compound, symmetry, system, method, remark, result
clean β-Si3N4(0001) slab, -, "Mo atom (bonded to 6 C, and to Si of the surface) of intact adsorbed Mo(CO)6, at a coverage of 0.67/nm²", r²SCAN+rVV10, "the surface is metastable, as it has a lower form; at best metastable, as a reacted form is lower", minimum Mo–C bond length 1.98 angstrom; d_max(Mo–C) 2.22 angstrom; length of the Mo-Si bond to the substrate 2.56 angstrom; z − z(top heavy atom of the adsorbate-free surface) 2.1 angstrom
cubic Sc2O3, Ia-3, "N on O's site next to a vacancy of Sc, charge +2, on the Sc site with 6 O at 2.08 to 2.16 Å", r2SCAN, such values missed their lab check, initial-state O 1s core-level shift ΔE_B with respect to the perfect crystal for the atom at 1.9 Å from the defect centre 4.16 eV; initial-state O 1s core-level shift ΔE_B with respect to the perfect crystal for the atom at 2.0 Å from the defect centre 4.18 eV; initial-state O 1s core-level shift ΔE_B with respect to the perfect crystal for the atom at 2.4 Å from the defect centre -0.09 eV; initial-state O 1s core-level shift ΔE_B with respect to the perfect crystal for the atom at 2.5 Å from the defect centre -0.01 eV; initial-state O 1s core-level shift ΔE_B with respect to the perfect crystal for the atom at 3.1 Å from the defect centre 0.80 eV; initial-state O 1s core-level shift ΔE_B with respect to the perfect crystal for the atom at 3.2 Å from the defect centre -0.44 eV